monoclinic HfO2, complex formed by an In-for-Hf substitution and a La-for-Hf substitution, charge -1, spin 1/2, about C1 symmetry, nucleus: La with 7 O at 2.24 to 2.48 Å, part of the defect, 4.42 Å from the atom with the most spin | DD-PBE0 on HSE06 geometries (remark: this charge is never the stable one) | net unpaired spin inside the atomic Voronoi polyhedron: 0.024 electrons